A Zn atom (bonded to 4 O; 3.58 Å from the defect) at an O vacancy holding one H (charge +1; as H on metal; the missing O was bonded to 1 Ga and 2 Zn; nearest metals Ga at 1.7 Å, Zn at 2.2 Å, Zn at 2.3 Å, Ga at 3.2 Å and Ga at 3.4 Å) in amorphous InGaZnO4 was studied in r²SCAN (remark: not checked against measurements; a learned potential made the glass; without the cell's charged background, about 0.2 eV higher per unit of positive charge; with the core hole its sign may differ), where its Zn 1s BE shift (initial state only) vs. mean Zn BE of the defect-free film equals -0.07 eV and its change in the atom's initial-state Zn 1s binding energy on introducing the defect equals -0.02 eV.